Computed values

Crystal & Case & Theory & Remark & Result \\
\hline
interstitial H in amorphous InGaZnO4 of low density (5.24 g/cm³) & 168-atom sample no. 1 & HSE06 (relaxed in HSE06) + transition-state theory with r2SCAN prefactors & a learned potential made the glass; the activation energy is too high, to judge by measurements & E$_a$(D) of the defect (q = +1, 100–400 °C) 1.21 eV; log10 D$_0$ (cm²/s), q = +1, 100–400 °C -1.3 \\
oxygen vacancy in amorphous In–Zn–O (In:Zn = 1:3) & 153-atom model no. 1 & r2SCAN + transition-state theory & a learned potential made the glass; not checked against measurements & E$_a$(D) of the defect (q = +2, 100–400 °C) 0.76 eV; log10 D$_0$ (cm²/s), q = +2, 100–400 °C -2.4 \\
V_O in a-In-Ga-Zn-O (In:Ga:Zn = 3:1:1) & 168-atom model no. 6 & r2SCAN + transition-state theory & a learned potential made the glass; not checked against measurements; the highest saddle's energy is only estimated & E$_a$(D) of the defect (q = +2, 100–400 °C) 1.41 eV; log10 D$_0$ (cm²/s), q = +2, 100–400 °C -0.7 \\
V_O in a-In-Ga-Zn-O (In:Ga:Zn = 1:2:1) & 171-atom model no. 1 & DD-PBE0 + transition-state theory with r2SCAN prefactors & a learned potential made the glass; not checked against measurements & E$_a$(D) of the defect (q = +2, 100–400 °C) 1.58 eV; log10 D$_0$ (cm²/s), q = +2, 100–400 °C -0.5 \\
oxygen vacancy in amorphous In–Ga–O (In:Ga = 1:5) & average of all samples & HISS + transition-state theory with r2SCAN prefactors & a learned potential made the glass; not checked against measurements & E$_a$(D) of the defect (q = +2, 100–400 °C) 1.64 eV \\
hydrogen interstitial (H_i) in a-In-Ga-Zn-O with In:Ga:Zn = 1:4:1 & 174-atom model no. 2 & HSE06 + transition-state theory with r2SCAN prefactors & a learned potential made the glass; the activation energy is too high, to judge by measurements & E$_a$(D) of the defect (q = +1, 100–400 °C) 1.33 eV; log10 D$_0$ (cm²/s), q = +1, 100–400 °C -1.8 \\
interstitial H in amorphous In-Ga-Zn oxide (In:Ga:Zn = 2:1:2) & 161-atom sample no. 3 & HISS + transition-state theory with r2SCAN prefactors & a learned potential made the glass; the activation energy is too high, to judge by measurements & E$_a$(D) of the defect (q = +1, 100–400 °C) 1.10 eV; log10 D$_0$ (cm²/s), q = +1, 100–400 °C -1.6 \\
hydrogen interstitial (H_i) in a-In-Ga-Zn-O with In:Ga:Zn = 3:1:2 & 168-atom model no. 2 & HISS + transition-state theory with r2SCAN prefactors & a learned potential made the glass; the activation energy is too high, to judge by measurements; the highest saddle's energy is only estimated & E$_a$(D) of the defect (q = +1, 100–400 °C) 1.44 eV; log10 D$_0$ (cm²/s), q = +1, 100–400 °C -1.2 \\
hydrogen interstitial (H_i) in a-In-Ga-Zn-O with In:Ga:Zn = 5:1:3 & 168-atom model no. 4 & DD-PBE0 + transition-state theory with r2SCAN prefactors & a learned potential made the glass; the activation energy is too high, to judge by measurements & E$_a$(D) of the defect (q = +1, 100–400 °C) 1.31 eV; log10 D$_0$ (cm²/s), q = +1, 100–400 °C -2.2 \\
interstitial H in amorphous In-Zn oxide (In:Zn = 1:5) & 150-atom sample no. 5 & HSE06 (relaxed in HSE06) + transition-state theory with r2SCAN prefactors & a learned potential made the glass; the activation energy is too high, to judge by measurements & E$_a$(D) of the defect (q = +1, 100–400 °C) 1.24 eV; log10 D$_0$ (cm²/s), q = +1, 100–400 °C -0.4 \\
H interstitial in an amorphous In-Ga mixed oxide (In:Ga = 1:2 by moles of metal) & 180-atom model no. 4 & HSE06 (relaxed in HSE06) + transition-state theory with r2SCAN prefactors & a learned potential made the glass; the activation energy is too high, to judge by measurements & E$_a$(D) of the defect (q = +1, 100–400 °C) 1.49 eV; log10 D$_0$ (cm²/s), q = +1, 100–400 °C -1.8 \\
an O vacancy in amorphous In-Ga-Zn oxide (In:Ga:Zn = 1:3:2) & 168-atom sample no. 4 & DD-PBE0 + transition-state theory with r2SCAN prefactors & a learned potential made the glass; not checked against measurements; corrected for the glass's own relaxation & E$_a$(D) of the defect (q = +2, 100–400 °C) 1.62 eV; log10 D$_0$ (cm²/s), q = +2, 100–400 °C -0.8 \\
amorphous Ga$_2$O$_3$ with an O vacancy & 180-atom model no. 1 & r2SCAN + transition-state theory & a learned potential made the glass; not checked against measurements & E$_a$(D) of the defect (q = +2, 100–400 °C) 2.01 eV; log10 D$_0$ (cm²/s), q = +2, 100–400 °C -0.3 \\
H interstitial in an amorphous In-Ga mixed oxide (In:Ga = 1:1 by moles of metal) & 180-atom model no. 6 & HSE06 (relaxed in HSE06) + transition-state theory with r2SCAN prefactors & a learned potential made the glass; the activation energy is too high, to judge by measurements & E$_a$(D) of the defect (q = +1, 100–400 °C) 1.43 eV; log10 D$_0$ (cm²/s), q = +1, 100–400 °C -1.0 \\
V_O in a-In-Ga-Zn-O (In:Ga:Zn = 1:3:6) & 154-atom model no. 5 & HISS + transition-state theory with r2SCAN prefactors & a learned potential made the glass; not checked against measurements & E$_a$(D) of the defect (q = +2, 100–400 °C) 1.81 eV; log10 D$_0$ (cm²/s), q = +2, 100–400 °C -0.7 \\
oxygen vacancy in amorphous Ga–Zn–O (Ga:Zn = 2:1) & 168-atom model no. 5 & HSE06 + transition-state theory with r2SCAN prefactors & a learned potential made the glass; not checked against measurements; a lower path may be missing & E$_a$(D) of the defect (q = +2, 100–400 °C) 1.34 eV; log10 D$_0$ (cm²/s), q = +2, 100–400 °C -3.0 \\